First-principles data

According to r2SCAN ΔSCF on r2SCAN+rVV10 geometries, a C atom (in C9H24HfN3; bonded to 2 H, N and C; one of 3 alike) of the adsorbed product of the step O-H* + Hf(NEtMe)4 → O-Hf(NEtMe)3* + HNEtMe on amorphous SiO2 with a surface OH density of 4.1 nm⁻² (adsorption density 0.69 nm⁻²) (remark: not checked against measurements; one small patch, and a learned potential made the glass; the surface is metastable, as it has a lower form; the product may have lower forms) has a core-level C 1s binding-energy shift (relative to C bonded to 2 H, N and C in gaseous Hf(NEtMe)4) of 0.30 eV, an initial-state part of the C 1s shift (relative to C bonded to 2 H, N and C in gaseous Hf(NEtMe)4) of 0.91 eV and a final-state (screening) part of the C 1s shift (relative to C bonded to 2 H, N and C in gaseous Hf(NEtMe)4) of -0.61 eV.
At the PBEsol ΔSCF on r2SCAN+rVV10 geometries level, a C atom (bonded to H, 2 C and Ru, and to Ru of the surface; one of 2 alike) of intact adsorbed RuCp2 on bare, unpassivated (110) RuAl (adsorption density 1.00 nm⁻²) (remark: not checked against measurements; at best metastable, as a reacted form is lower) shows a core-level C 1s binding-energy shift (relative to C bonded to H, 2 C and Ru in gaseous RuCp2, after adding the adsorbate-free surface's work function) of -0.46 eV.
At the r2SCAN ΔSCF on r2SCAN+rVV10 geometries level, a C atom (bonded to 3 H and Si; one of 3 alike) of intact adsorbed SiMe3(NMe2) on am-HfO2 with a surface F concentration of 6.7 at./nm² (adsorption density 0.84 nm⁻²) (remark: not checked against measurements; one small patch, and a learned potential made the glass; the surface is metastable, as it has a lower form) shows a core-level C 1s binding-energy shift (relative to C bonded to 3 H and Si in gaseous SiMe3(NMe2)) of 0.55 eV, an initial-state part of the C 1s shift (relative to C bonded to 3 H and Si in gaseous SiMe3(NMe2)) of 1.37 eV and a final-state (screening) part of the C 1s shift (relative to C bonded to 3 H and Si in gaseous SiMe3(NMe2)) of -0.82 eV.
According to PBEsol ΔSCF on r2SCAN+rVV10 geometries, a C atom (in C2H4O2; bonded to 3 H and C) of reacted acetic acid (inserted into a surface Si-Si bond) on fluorine-passivated Si(100)-2×1 surface with a single F on every dimer atom (adsorption density 0.85 nm⁻²) (remark: not checked against measurements; other products may be lower) has a core-level C 1s binding-energy shift (relative to C bonded to 3 H and C in gaseous AcOH) of -0.58 eV.
At the RPBE ΔSCF on r2SCAN+rVV10 geometries level, a C atom (bonded to 2 H, C and Si) of intact adsorbed Si(nPr)Cl3 on (2×2)-O_hcp/Ru(0001) at θ_O = 0.25 (adsorption density 0.99 nm⁻²) (remark: not checked against measurements; at best metastable, as a reacted form is lower) shows a core-level C 1s binding-energy shift (relative to C bonded to 2 H, C and Si in gaseous Si(nPr)Cl3, after adding the adsorbate-free surface's work function) of -1.03 eV.
According to HSE06 ΔSCF on r2SCAN+rVV10 geometries, a C atom (bonded to 2 C and O) of intact adsorbed acetylacetone (enol) on hydroxylated monoclinic ZrO2(-111), with 4.5 bridging OH per nm² (coverage 0.75 per nm²) (remark: not checked against measurements; at best metastable, as a reacted form is lower; a bond of the surface opens) has a core-level C 1s binding-energy shift (relative to C bonded to O and 2 C in gaseous Hacac, 1.31, 1.38 and 1.49 Å from its heavy neighbours) of -1.33 eV.
At the PBEsol ΔSCF on r2SCAN+rVV10 geometries level, a C atom (in C10H14IrO4; bonded to H and 2 C; C-C 1.39 to 1.42 Å) of the adsorbed product of the step O-H* + Ir(acac)3 → O-Ir(acac)2* + Hacac on hydroxylated α-Al2O3(0001) surface with 15.3 bridging OH groups per nm² (adsorption density 0.73 nm⁻²) (remark: not checked against measurements; the product may have lower forms) shows a core-level C 1s binding-energy shift (relative to C bonded to H and 2 C in gaseous Ir(acac)3) of -1.26 eV.
According to r2SCAN ΔSCF on r2SCAN+rVV10 geometries, a C atom (bonded to H and 2 C, and to 3 Mo of the surface; one of 2 alike) of intact adsorbed RuCp2 on bare Mo(110) (coverage 0.89 per nm²) (remark: not checked against measurements; partly dissociated, with a bond stretched by over 18%) has a core-level C 1s binding-energy shift (relative to C bonded to H, 2 C and Ru in gaseous RuCp2, after adding the adsorbate-free surface's work function) of -0.86 eV, an initial-state part of the C 1s shift (relative to C bonded to H, 2 C and Ru in gaseous RuCp2, after adding the adsorbate-free surface's work function) of 1.75 eV and a final-state (screening) part of the C 1s shift (relative to C bonded to H, 2 C and Ru in gaseous RuCp2, after adding the adsorbate-free surface's work function) of -2.61 eV.
According to r2SCAN ΔSCF on r2SCAN+rVV10 geometries, a C atom (bonded to 3 H and O) of intact adsorbed MeOH on bare, unpassivated (100) TiN (adsorption density 0.86 nm⁻²) (remark: not checked against measurements) has a core-level C 1s binding-energy shift (relative to C bonded to 3 H and O in gaseous MeOH, after adding the adsorbate-free surface's work function) of -1.88 eV, an initial-state part of the C 1s shift (relative to C bonded to 3 H and O in gaseous MeOH, after adding the adsorbate-free surface's work function) of 0.74 eV and a final-state (screening) part of the C 1s shift (relative to C bonded to 3 H and O in gaseous MeOH, after adding the adsorbate-free surface's work function) of -2.62 eV.
According to HSE06 ΔSCF, a C atom (bonded to 4 Si at 1.89 to 1.94 Å; 1.9 Å from the defect's centre; 1.3 Å into the 4H-SiC from the interface at the Si face (0001) of 4H-SiC) at a Si dangling bond (backed by three C) (charge 0; spin moment 1 μB; 0.8 Å into the 4H-SiC from the interface at the Si face (0001) of 4H-SiC) in a stack of SiO2 on 4H-SiC(0001) and (000-1) (model 2) (remark: atoms' shifts narrowly missed their lab check; one small model of the interface; the mean of any spin-split line) has a core-level C 1s binding-energy shift (relative to the mean line inside the 4H-SiC without the defect) of 0.28 eV.
At the PBEsol ΔSCF on r2SCAN+rVV10 geometries level, a C atom (in C10H10Hf; bonded to H and 2 C, and to 2 W of the surface; one of 2 alike) of reacted HfCp2Me2 (split into C10H10Hf (on W) and 2 × CH3 (on W)) on bare W(110) (coverage 0.88 per nm²) (remark: not checked against measurements; other products may be lower) shows a core-level C 1s binding-energy shift (relative to C bonded to H, 2 C and Hf in gaseous HfCp2Me2, after adding the adsorbate-free surface's work function) of -0.55 eV.
According to r2SCAN ΔSCF on r2SCAN+rVV10 geometries, a C atom (bonded to 3 H and Al; one of 2 alike) of intact adsorbed AlMe2Cl on AlN(0001), with NH2 on three in four of the top Al atoms and NH3 on the rest (coverage 1.00 per nm²) (remark: not checked against measurements; the slab has an unscreened polarization field) has a core-level C 1s binding-energy shift (relative to C bonded to 3 H and Al in gaseous AlMe2Cl) of -2.83 eV, an initial-state part of the C 1s shift (relative to C bonded to 3 H and Al in gaseous AlMe2Cl) of -1.74 eV and a final-state (screening) part of the C 1s shift (relative to C bonded to 3 H and Al in gaseous AlMe2Cl) of -1.09 eV.
According to RPBE ΔSCF on r2SCAN+rVV10 geometries, a C atom (bonded to 2 H, C and S) of intact adsorbed BuSH on clean C54-TiSi2(001) (adsorption density 0.64 nm⁻²) (remark: not checked against measurements; the thin slab distorts; the surface is metastable, as it has a lower form) has a core-level C 1s binding-energy shift (relative to C bonded to 2 H, C and S in gaseous BuSH, after adding the adsorbate-free surface's work function) of -1.88 eV.
At the r2SCAN ΔSCF on r2SCAN+rVV10 geometries level, a C atom (in CH3; bonded to 3 H, and to Ga of the surface) of the adsorbed product of the step AlMe2* → AlMe* + Me* (earlier: AlMe3 monomer dissociates at its bond to Me) on InGaZnO4 (amorphous, bare surface) (adsorption density 0.86 nm⁻²) (remark: not checked against measurements; one small patch, and a learned potential made the glass; the product may have lower forms) shows a core-level C 1s binding-energy shift (relative to C bonded to 3 H and Al in gaseous AlMe3) of 0.20 eV, an initial-state part of the C 1s shift (relative to C bonded to 3 H and Al in gaseous AlMe3) of 1.48 eV and a final-state (screening) part of the C 1s shift (relative to C bonded to 3 H and Al in gaseous AlMe3) of -1.28 eV.
At the PBEsol ΔSCF on r2SCAN geometries level, the P_C–P_Si pair in 4H-silicon carbide (P63mc) (4H polytype, charge 0, on the C site with 4 Si at 1.88 to 1.90 Å and the Si site with 4 C at 1.88 to 1.89 Å, atom: C with 1 P at 1.81 Å and 3 Si at 1.89 to 1.90 Å, 1.8 Å from the defect) (remark: such values missed their lab check) shows a core-level C 1s binding-energy shift (relative to the same site in the perfect crystal) of 0.32 eV and a core-level C 1s binding-energy shift (relative to the mean over C's sites in the perfect crystal) of 0.29 eV.
At the PBEsol ΔSCF on r2SCAN+rVV10 geometries level, a C atom (in C10H24N3W; bonded to 3 H and N; one of 2 alike) of the adsorbed product of the step N-H* + W(NtBu)2(NMe2)2 → N-W(NtBu)2(NMe2)* + HNMe2 on β-Si3N4(0001) with 6.0 NH2 and 6.0 NH per nm² (coverage 0.67 per nm²) (remark: not checked against measurements; the product may have lower forms) shows a core-level C 1s binding-energy shift (relative to C bonded to 3 H and N in gaseous W(NtBu)2(NMe2)2) of -1.01 eV.